First-principles data

Task: estimate the r2SCAN+rVV10 result for the etch step (*Ge)2GeH2 + H(g) → (*Ge)GeH3 + *Ge• (H• breaking the Ge-Ge back bond; once the site has reacted with 1 H2) on Ge(100)-(2×1), with one H on each dimer atom (1.28 nm² cell).
Answer: length of the new Ge-H bond in the product 1.54 Å